First-principles data

When W diffusion along the Σ11 (113)[1-10] symmetric tilt grain boundary in bcc Mo is calculated with r2SCAN (remark: this method missed its lab check), the E_seg relative to the most stable bulk Mo site (negative = bound) is 0.01 eV.